Calculated properties

one N atom replacing one O atom in amorphous In-Ga oxide (In:Ga atomic ratio 1:5), O site, first-shell Ga at 1.89, 1.93, 2.06 and 2.28 Å in the undefected cell; HISS (remark: a learned potential made the glass; not checked against measurements, and a related check on crystals missed; a single hole may be bound too weakly; one site in one model; includes a lasting rearrangement of the glass); effective correlation energy U 0.65 eV
a-In–Ga–Zn–O with cation ratio In:Ga:Zn = 1:1:2, O atom (bonded to 3 In and 1 Zn; 3.48 Å from the defect) at interstitial H (charge -1; as H on metal; nearest metals Ga at 1.6 Å, Zn at 1.9 Å, Zn at 2.3 Å, In at 3.0 Å and Zn at 3.2 Å); LAK on r2SCAN geometries (remark: such values missed their lab check; a learned potential made the glass; usually not the lowest form at this charge; includes a lasting rearrangement of the glass); ¹⁷O quadrupole coupling constant (C_Q) -1.30 MHz